{"compound": "α-Ga2O3", "space_group": "R-3c", "system": "interstitial Mo", "method": "DFT-HSE06", "remark": "a lower state may be missing; less sure for a partly filled d or f shell; the host's gap may be too narrow; the guest may have taken a host atom's site; this method missed its lab check", "transition level above valence band (+5/+4) [eV]": 1.80, "transition level below conduction band (+5/+4) [eV]": 2.83, "transition level above valence band (+4/+3) [eV]": 2.64, "transition level below conduction band (+4/+3) [eV]": 2.00, "transition level above valence band (+3/+2) [eV]": 3.56, "transition level below conduction band (+3/+2) [eV]": 1.08}
{"compound": "monoclinic indium gallium zinc oxide (InGaZnO4)", "space_group": "P2/m, No. 10", "system": "Re substituting for Ga, chemically ordered cations, lowest-energy relaxed structure in each charge state", "method": "DD-r²SCAN", "remark": "not checked against measurements", "transition level above valence band (+4/+3) [eV]": 0.76, "pressure coefficient of the transition level's height above the valence band (+4/+3) [meV/GPa]": -42, "pressure coefficient of the transition level's depth below the conduction band (+4/+3) [meV/GPa]": 65}